Simulation summary

Calculations on the (100) surface of YNi4Sb2 (space group P42/mnm) (3.7 Å film) with optB86b-vdW yield a work function of 4.51 eV.
Calculations on a neutral Li-on-Nb antisite (site 3 of 3) in LiNb4O6 (space group Pmmm) (33-atom cell, from the pure elements) with PET-OMAD-S (machine-learned potential) yield an E_form of 1.46 eV.
With r2SCAN, we obtain for a neutral vacancy on the Sr sublattice (16-fold site) in Sr3Pd8Au (space group C2/m) (36-atom cell) a DOS near E_F (about ±0.4 eV) of 0.650 states/eV per atom.
Calculations on the (100) surface of UBi2 (space group P4/nmm) (8.8 Å film) with PBEsol+SOC (remark: not the ground state) yield a net magnetic moment μ of 0.63 Bohr magnetons per atom.
Calculations on a neutral P vacancy (site 1 of 3) in Ga8P7As (space group R3) (32-atom cell, from the pure elements) with PBEsol yield an E_form of 2.30 eV.
Calculations on AgSn2Bi (space group P2_1/m) with PBEsol yield a minimum atomic pair distance r_min of 2.926 Å.
Calculations on the (11-20) surface of SrCu2Sn (space group R-3m) (4.4 Å film) with r2SCAN yield a surface energy σ of 0.84 J m-2.
Calculations on CaMg2LaAg4 (space group R-3m) with PBEsol yield a DOS near E_F (about ±0.4 eV) of 0.561 states/eV per atom.
Calculations on the (100) surface of Zr2Ti4MoN7 (space group C2/m) (9.6 Å film) with r2SCAN (remark: doubtful: it includes the strain energy of another functional's geometry) yield a surface energy σ of 2.15 J m-2.
With MACE-MPA-0 (machine-learned potential), we obtain for a neutral Se-on-Pb antisite (site 4 of 6) in Pb6SnSe4Te3 (space group Cm) (42-atom cell, from the pure elements) an E_form of 1.91 eV.
With HSE06, we obtain for an Al-on-Sc substitution (site 2 of 3) in Sc5SeS5 (space group P-1) (1 in 15) a substitution energy of 3.43 eV.
Calculations on the (11-20) surface of Co3PdNi (space group R3m) (5.1 Å film) with r2SCAN yield a DOS near E_F (about ±0.2 eV) of 0.828 states/eV per atom, a spin polarization near the Fermi level of -54.21 % and a maximum site-projected spin moment of 2.081 Bohr magnetons.
Calculations on the (11-20) surface of LaAg2Zn (space group R-3m) (11.4 Å film) with r²SCAN+SOC yield a DOS near E_F (about ±0.2 eV) of 0.779 states/eV per atom.
Calculations on the (110) surface of Si2C (space group I4_1/amd) (8.0 Å film) with r2SCAN (remark: doubtful: the reference from which the result counts may be unsound) yield a surface energy σ of 2.00 J m-2.
With r²SCAN+rVV10, we obtain for a Pb-on-Ca substitution (6-fold site) in Ca5Ir3O12 (space group P-62m) (1 in 10) a DOS near E_F (about ±0.4 eV) of 0.469 states/eV per atom.
With Stillinger-Weber (force field), we obtain for HgZn2Te3 (space group Cc) an average volume per atom of 30.0 Å^3/atom.
Calculations on the (010) surface of HfNiP (space group Pnma) (3.7 Å film) with rev-vdW-DF2 yield a work function of 4.53 eV.
With PBEsol, we obtain for the (11-20) surface of AuAg (space group P-6m2) (4.3 Å film) a surface energy σ of 1.19 J m-2.
Calculations on a Bi-on-Si substitution in Hf2IrSi2 (space group C2/m) (1 in 12) with SOGGA (remark: doubtful: it includes the strain energy of another functional's geometry) yield a substitution energy of 4.12 eV.
With HSE06, we obtain for the (11-20) surface of In5NAs3Sb (space group R3m) (4.2 Å film) a computed energy gap of 2.11 eV.
Calculations on Mo8MgAl39 (space group C2) with r2SCAN yield a DOS near E_F (about ±0.4 eV) of 0.188 states/eV per atom.
Calculations on Ge4Si11C (space group Cm) with HSE06 yield a DOS near E_F (about ±0.4 eV) of 0.017 states/eV per atom.
Calculations on HfFeB4 (space group Cmmm) with MACE-MPA-0 (machine-learned potential) yield a formation enthalpy of -0.68 eV/atom.
Calculations on a Mn-on-Fe substitution in Hf2FeIr (space group Fm-3m) (1 in 8) with r2SCAN yield a DOS near E_F (about ±0.4 eV) of 0.413 states/eV per atom, a spin polarization near the Fermi level of 42.01 %, a total spin magnetic moment of the cell of 6.992 Bohr magnetons and a maximum site-projected spin moment of 1.898 Bohr magnetons.